Simulation summary

rev-vdW-DF2 on r2SCAN+rVV10 geometries gives non-crystalline ZnSnO₃ (over 5 cells of 105 atoms) (remark: a learned potential made the glass) a calculated median band gap E_g at Γ (band tails included) of 0.78 eV.